| Formula | Symmetry | System | Method | Result |
|---|---|---|---|---|
| In₄PAsSb₂ | C2 | - | DFT (PBEsol) | energy relative to the I-42m order -18.45 meV/atom |
| AlIrNbLi | P4̄2m | - | HSEsol | theoretical band gap 0.0 eV |
| Al₃PtFe₂ | P4/mmm | uniaxial strain ∥ [100]: -1% | r²SCAN+rVV10 | theoretical band gap 0.0 eV |
| GaNb₄C₂ | R3̄m | - | r2SCAN meta-GGA | lattice constant a 3.139 Å; lattice constant c 35.35 Å; density 7.687 g/cm³; mean distance to the nearest neighbour 2.279 Å; shortest distance from Ga to its first shell of neighbours 2.841 Å; longest distance from Ga to its first shell of neighbours 3.139 Å |